Computed values

[transition-state theory on PBE0-D3(BJ) with Lindemann falloff] gas-phase reaction CHF3 → CF2 + HF (remark: the same calculation in ωB97M-V missed its lab check on main-group rates): log₁₀ of the unimolecular rate constant k_uni (s⁻¹) at 300 °C in 100 Pa of N2 = -13.9
[optB88-vdW//rev-vdW-DF2] Al(Me-amd)(CH3) adsorbed on Al/Rh-terminated RhAl(110), Me-amd: N,N'-dimethylacetamidinate (remark: the same calculation in rev-vdW-DF2 missed its lab check): ΔE_form (ref. Al(s), CH4(g), NH3(g), H2(g)) = 1.75 eV
[HISS] a regular Hf-O bond near the interface of amorphous HfO2 on monolayer WSe2, 2.4 Å into the amorphous HfO2 from interface 1, total charge 0, reaction: Hf-O + H2O → Hf-OH + H-O (remark: one path at one site in one model; the end is hardly a minimum; the products have a lower arrangement; not checked against measurements): relative energy of the final state (zero: separated neutral site and H2O gas molecule) = 0.58 eV
[r2SCAN+rVV10] zb-ZnO:Ca with Ca on 50% of cation sites, zero pressure, one Zn24Ca24O48 SQS: Bader charge of Zn (average) = 1.24 e, Bader charge of Ca (average) = 1.52 e, Bader charge of O (average) = -1.38 e
[HSE06-D3(BJ)//r2SCAN+rVV10] H-passivated Si(100)-(2×1), each dimer atom bonded to one H, reaction Si-H* + InMe3 → Si-InMe2* + CH4 (ligand exchange on a hydrogen-ended surface), in-plane supercell area 1.18 nm² (remark: not checked against measurements): activation barrier from the adsorbed state = 1.07 eV, apparent barrier referenced to separated reactants = 0.48 eV, Ea,rev (from adsorbed products) = 2.05 eV, energetic span of the reaction path, desorption included (largest rise from any state to a later one) = 1.07 eV
[optB88-vdW//rev-vdW-DF2] Mo(CH2CHCH2)Cp(CO)2 adsorbed on Mo(110) precovered with 1.7 (Cp) per nm², slab cell with a surface area of 1.75 nm² (remark: the same calculation in rev-vdW-DF2 missed its lab check on clean surfaces; an adsorbed state may be short-lived; it may split as it lands): E_ads − E_ads(clean surface), positive if weaker = 0.03 eV
[a collision-limit estimate on CCSD(T)//PBE0-D3(BJ)] gas-phase reaction Mo(iBu)F5 → MoF5 + iBu (remark: not checked against measurements): log10(k∞,max/s⁻¹) at 200 °C = 7.7, log10(k∞,max/s⁻¹) at 300 °C = 10.0, log10(k∞,max/s⁻¹) at 400 °C = 11.6
[transition-state theory on rev-vdW-DF2//r2SCAN+rVV10] amorphous SiO2 surface with an OH density of 4.1 nm⁻², reaction O-[C4H12NSi]* + Hf(NO3)4 → O-Hf(NO3)3* + [C4H12NSi]NO3 at a full inhibitor layer of bis(dimethylamino)dimethylsilane (bound by SiMe2(NMe2)2 + H* → SiC4H12N* + C2H7N; 2.1 per nm²), less one molecule per cell,, cell footprint 1.45 nm², gas pressure set to 10 Pa (remark: not checked against measurements; one patch of a glass that a learned potential made; the reference layer relaxed to a lower form; the slab has a lower form; with estimated vibrations): log10 of the net rate per site in s⁻¹ at 150 °C, for this reaction in the absence of competing ones = -19.3, log10 of the net rate per site in s⁻¹ at 250 °C, for this reaction in the absence of competing ones = -16.1, log10 of the net rate per site in s⁻¹ at 350 °C, for this reaction in the absence of competing ones = -13.9
[r2SCAN] 4H-SiC, boron at the silicon position adjacent to fluorine at the carbon position (B(Si)–F(C)), 4H polytype, charge +2, Cs symmetry, local vibrational mode: the 2nd highest of 2, mostly of atoms other than the defect's B and F, in a phonon gap (remark: its lab check passed, but had no case like this): harmonic vibrational frequency shift on substituting ¹⁰B for the defect's ¹¹B = 0.8 cm-1
[PBEsol] monoclinic P21/c HfO2 co-doped with Al (12.5%) and Ta (12.5%) on the cation sublattice, zero pressure, one Hf24Al4Ta4O64 SQS (remark: not checked against measurements): average high-frequency dielectric constant ε∞ = 4.96
[HSE06 ΔSCF on r2SCAN+rVV10 geometries] amorphous InGaZnO4 with 6.9 OH per nm², Zr atom (in Cl2HOZr; bonded to O and 2 Cl, and to 2 O of the surface) of the adsorbed product of the step O-ZrCl3* + H2O → O-ZrCl2(OH)* + HCl (earlier: ZrCl4 binds at O-H and loses Cl as HCl), coverage 0.86 per nm² (remark: its lab check passed, but had no case like this; one small patch, and a learned potential made the glass; the surface is metastable, as it has a lower form; its calibration, in a metal, may not carry over; the product may have lower forms; less sure for a transition metal in a compound): EB(Zr 3d5/2) (adsorbate-free surface E_vac = 0, calibrated to one experimental line) = 186.37 eV
[r2SCAN+rVV10//rev-vdW-DF2] the reaction Ru(tmm)(CO)3* → Ru(tmm)(CO)2* + CO* on Ru(10-11), tmm: trimethylenemethane (remark: the same calculation in rev-vdW-DF2 missed its lab check; the saddle is mainly another motion than the bond's breaking): activation barrier relative to the adsorbed reactant = 0.20 eV, apparent activation energy relative to the gas-phase reactant = -4.77 eV
[r2SCAN-D4//ωB97X-D3(BJ)] the gas-phase dissociative electron attachment e⁻ + SbMe2(iPr) → SbMe(iPr)⁻ + CH3 (remark: not checked against measurements): thermochemical onset at 0 K = 1.41 eV
[r2SCAN+rVV10] AlCl3 on the clean TiN(111) surface, Ti-terminated, molecularly adsorbed at 1.08 per nm² (remark: this method missed its lab check; the slab's magnetism is unchecked; the slab's magnetism is probably much exaggerated; at best metastable, as a reacted form is lower in r2SCAN+rVV10): adsorption energy relative to ½ Al2Cl6 = -2.34 eV
[HSE06] LiPd2Tl (#139), DFT-r2SCAN optimised crystal structure: resistivity–mean free path product for transport along a, constant-λ approximation = 17.5 ×10⁻¹⁶ Ω m², resistivity–mean free path product for transport along c, constant-λ approximation = 7.76 ×10⁻¹⁶ Ω m², constant-mean-free-path ρλ (harmonic mean over the three principal axes) = 12.3 ×10⁻¹⁶ Ω m²
[scalar-relativistic PBE0] neutral Sc atom interacting with a neutral Rh atom in vacuum, lowest electronic state found, head-on collision, vs. center-of-mass energy (remark: not checked against measurements): distance of closest approach at 1000 eV = 0.587 angstrom, distance of closest approach at 3000 eV = 0.4024 angstrom